HSE06 hybrid DFT run on TaRu3Ge2 (P4/mmm), +1.6% uniaxial strain along [001] (remark: doubtful) finished: energy relative to the unstrained structure = 2.730 meV atom⁻¹
LAK run on Mg2STe (R3m), +4.5% biaxial strain in the (0001) plane, other dimensions held finished: energy relative to the unstrained structure = 34.75 meV atom⁻¹, direction-averaged in-plane stress σip (positive for tension) = 3.971 GPa
SevenNet-l3i5+D3(BJ) (machine-learned potential) run on CdCl2-type magnesium chloride, +3.6% shear strain between [1-100] and [11-20] finished: energy relative to the unstrained structure = 2.435 meV atom⁻¹, shear stress = 0.986 GPa
GGA-PBEsol run on B2NP (I-42d), +1% uniaxial strain along [100] finished: energy relative to the unstrained structure = 1.130 meV atom⁻¹, uniaxial stress σ (positive in tension) = 4.454 GPa
MACE-MPA-0 (machine-learned potential) run on cesium lead thallium chloride (CsPbTlCl6) (P312), -1% biaxial strain in the (11-20) plane finished: energy relative to the unstrained structure = 0.358 meV atom⁻¹, direction-averaged in-plane stress σip (positive for tension) = -0.129 GPa
PET-OMat-S (machine-learned potential) run on Mg3SSe2 (Immm), -2% biaxial strain in the (001) plane finished: energy relative to the unstrained structure = 7.067 meV atom⁻¹, direction-averaged in-plane stress σip (positive for tension) = -2.943 GPa
PET-OMAD-S (machine-learned potential) run on Al2Cu2S3Se (C2), +1% uniaxial strain along [010] finished: energy relative to the unstrained structure = 0.307 meV atom⁻¹, uniaxial stress σ (positive in tension) = 0.536 GPa
PET-MAD-S 1.6 (machine-learned potential) run on CsH2K4RbTe2 (I4/mmm), -4.5% uniaxial strain along [110] finished: energy relative to the unstrained structure = 6.133 meV atom⁻¹, uniaxial stress σ (positive in tension) = -1.532 GPa
r2SCAN meta-GGA run on 2H delafossite copper aluminum oxide, -4.5% uniaxial strain along [1-100], other dimensions held finished: energy relative to the unstrained structure = 22.74 meV atom⁻¹, uniaxial stress σ (positive in tension) = -16.54 GPa
AM05 run on cubic cesium potassium antimonide, -1% biaxial strain in the (001) plane finished: energy relative to the unstrained structure = 0.572 meV atom⁻¹, direction-averaged in-plane stress σip (positive for tension) = -0.214 GPa
GGA-PBEsol run on perovskite lanthanum lutetium oxide, +1% biaxial strain in the (001) plane finished: energy relative to the unstrained structure = 2.160 meV atom⁻¹, direction-averaged in-plane stress σip (positive for tension) = 2.378 GPa
GGA-PBEsol run on magnesium cadmium zinc telluride (Mg2CdZnTe4) (P-4m2), +2% biaxial strain in the (110) plane finished: energy relative to the unstrained structure = 3.077 meV atom⁻¹, direction-averaged in-plane stress σip (positive for tension) = 0.777 GPa
GGA-PBEsol run on yttrium scandium indium nitride (YScInN3) (P3m1), -1% biaxial strain in the (0001) plane finished: energy relative to the unstrained structure = 3.488 meV atom⁻¹, direction-averaged in-plane stress σip (positive for tension) = -4.262 GPa
r2SCAN meta-GGA run on Lu2C3N6 (R32), +0.75% biaxial strain in the (10-10) plane finished: energy relative to the unstrained structure = 0.947 meV atom⁻¹, direction-averaged in-plane stress σip (positive for tension) = 1.342 GPa
r2SCAN meta-GGA run on InGa2Al3As4Sb2 (Cm), +1.5% uniaxial strain along [100] finished: energy relative to the unstrained structure = 1.713 meV atom⁻¹, uniaxial stress σ (positive in tension) = 1.421 GPa
B1WC run on lithium strontium antimonide (Li4SrSb2) (R-3m), +3% shear strain between [1-100] and [0001] finished: energy relative to the unstrained structure = 1.311 meV atom⁻¹, shear stress = 0.616 GPa
DFT-LDA run on S3SeTeZn5 (R3m), +3% biaxial strain in the (10-10) plane finished: energy relative to the unstrained structure = 14.83 meV atom⁻¹, direction-averaged in-plane stress σip (positive for tension) = 3.664 GPa
DFT-LDA run on aluminum nitride (Fm-3m), -2% biaxial strain in the (110) plane finished: energy relative to the unstrained structure = 15.59 meV atom⁻¹, direction-averaged in-plane stress σip (positive for tension) = -15.52 GPa
PET-MAD-S 1.6 (machine-learned potential) run on MgZnO2 (Cmmm), +1% biaxial strain in the (001) plane, other dimensions held finished: energy relative to the unstrained structure = 1.806 meV atom⁻¹, direction-averaged in-plane stress σip (positive for tension) = 2.310 GPa
DFT-LDA run on GaAlP2 (P3m1), +3% uniaxial strain along [11-20], other dimensions held finished: energy relative to the unstrained structure = 8.617 meV atom⁻¹, uniaxial stress σ (positive in tension) = 4.559 GPa
DFT-LDA run on MgCd2S3 (P-3m1), +4.5% biaxial strain in the (0001) plane finished: energy relative to the unstrained structure = 31.27 meV atom⁻¹, direction-averaged in-plane stress σip (positive for tension) = 5.789 GPa
GGA-PBEsol run on chalcopyrite silver aluminum selenide, +1% uniaxial strain along [100] finished: energy relative to the unstrained structure = 0.266 meV atom⁻¹, uniaxial stress σ (positive in tension) = 0.357 GPa
GGA-PBEsol run on chalcopyrite zinc tin phosphide (I-42d), -1% biaxial strain in the (001) plane finished: energy relative to the unstrained structure = 1.622 meV atom⁻¹, direction-averaged in-plane stress σip (positive for tension) = -1.128 GPa
r2SCAN meta-GGA run on CaF2 (Fm-3m), +1% uniaxial strain along [110] finished: energy relative to the unstrained structure = 0.427 meV atom⁻¹, uniaxial stress σ (positive in tension) = 1.019 GPa
r2SCAN meta-GGA run on lithium zinc phosphate (I-4), +1% uniaxial strain along [100] finished: energy relative to the unstrained structure = 0.215 meV atom⁻¹, uniaxial stress σ (positive in tension) = 0.594 GPa
r2SCAN meta-GGA run on B2GaP3 (P3m1), +1.6% biaxial strain in the (0001) plane finished: energy relative to the unstrained structure = 6.603 meV atom⁻¹, direction-averaged in-plane stress σip (positive for tension) = 4.570 GPa
r2SCAN meta-GGA run on C4HfMoSi2 (P3m1), -1% biaxial strain in the (0001) plane finished: energy relative to the unstrained structure = 3.233 meV atom⁻¹, direction-averaged in-plane stress σip (positive for tension) = -4.217 GPa
DFT-LDA run on rock-salt indium nitride, -1.6% biaxial strain in the (110) plane finished: energy relative to the unstrained structure = 8.345 meV atom⁻¹, direction-averaged in-plane stress σip (positive for tension) = -6.618 GPa
r2SCAN meta-GGA run on R-niobium pentoxide, -2% uniaxial strain along [010] finished: energy relative to the unstrained structure = 4.171 meV atom⁻¹, uniaxial stress σ (positive in tension) = -4.686 GPa
GGA-PBEsol run on CaFe2O4-type strontium indate, -1.6% biaxial strain in the (001) plane finished: energy relative to the unstrained structure = 5.343 meV atom⁻¹, direction-averaged in-plane stress σip (positive for tension) = -4.137 GPa
GGA-PBEsol run on orthorhombic bismuth metasilicate (Cmc21), -2% uniaxial strain along [100] finished: energy relative to the unstrained structure = 1.672 meV atom⁻¹, uniaxial stress σ (positive in tension) = -1.911 GPa
PET-OMat-S (machine-learned potential) run on K3HCl2 (P-3m1), +1.5% uniaxial strain along [11-20], other dimensions held finished: energy relative to the unstrained structure = 0.492 meV atom⁻¹, uniaxial stress σ (positive in tension) = 0.349 GPa